DFT results

Q: What does r2SCAN give for Ti9Fe2Au16 in I4/mmm, No. 139 (two dopants in close proximity) (remark: doubtful)?
A: The shortest Fe···Fe pair distance d_min is 2.832 Å.